Calculated properties

Crystal  Symmetry  Case  Theory  Remark  Calculated smallest direct gap [eV]
Ge5 Si1  I4̄m2  pressure: 3 GPa  GFN1-xTB (tight binding)  doubtful: the gap is so narrow that the bands may be crossed or inverted  0.372